{"compound": "KAg2SbSe4", "space_group": "I-42m", "system": "+1% biaxial strain in the (100) plane", "method": "r2SCAN", "lowest optical phonon frequency at Γ (imaginary shown as negative) [cm^-1]": 28.98}
{"compound": "HfZr5Al3N3", "space_group": "Cm", "system": "in the unit cell of HfZr5Ga3N3", "method": "PBEsol", "computed E_gap [eV]": 0.00}